DFT results

At the r²SCAN+SOC level, C11H17FN8O3 [P-1] shows a valence spin splitting of 0.00 meV, a valence spin splitting coefficient α of 0.00 eV Å, a conduction spin splitting of 0.00 meV and a conduction spin splitting coefficient α of 0.00 eV Å.
According to r²SCAN+SOC, Ga2SeO6 [P42/mnm] has a valence spin splitting of 0.00 meV, a valence spin splitting coefficient α of 0.00 eV Å, a conduction spin splitting of 0.00 meV and a conduction spin splitting coefficient α of 0.00 eV Å.